{"compound": "uncovered (111) face of aluminum", "system": "surface Al atom (bonded to 4 Al, and to 2 N of the adsorbate; 0.5 Å above the adsorbate-free surface's top heavy atom) beside the adsorbed product of the step N2H4 → NH2* + NH2* (N2H4 dissociates at its N-N bond), at a coverage of 0.91/nm²", "method": "RPBE ΔSCF on r2SCAN+rVV10 geometries", "remark": "its lab check passed, but had no case like this; the product may have lower forms", "E_B(Al 2p3/2) (E_F = 0, calibrated to one experimental line) [eV]": 73.47, "XPS chemical shift of Al 2p3/2 from the substrate component [eV]": 0.83}